geikielite (MgTiO3), (0001) face, 18.5 Å thick by r²SCAN+rVV10 -> electron affinity 2.0 eV
trigonal GeSiCSn [P3m1], (11-20) face, 7.4 Å thick by PET-OMat-S (machine-learned potential) -> surface energy 0.8 J/m2